Calculated properties

CeAu4Bi (space group F-43m) | DFT-r2SCAN | mean atomic volume 22 Å3/atom
TlMoF$_6$ (space group C2/m, no. 12) | DFT-r2SCAN | mean atomic volume 17 Å3/atom
Li$_3$CaVN$_3$ (space group C2/m, no. 12) | r2SCAN+rVV10 | mean atomic volume 11 Å3/atom
Na$_2$PO$_3$ (space group P$\bar{3}$1m, no. 162) | r2SCAN+rVV10 | mean atomic volume 12 Å3/atom
naquite (FeSi), spin polarisation off | DFT-r2SCAN | mean atomic volume 11 Å3/atom
CuV2O4 (space group Fd-3m) | DFT-PBE | mean atomic volume 10 Å3/atom
RbAgTe (space group P4/nmm, no. 129) | HSEsol | mean atomic volume 32 Å3/atom
Rb$_2$TlScCl$_6$ (space group Fm$\bar{3}$m, no. 225), spin polarisation off | r2SCAN+rVV10 | mean atomic volume 32 Å3/atom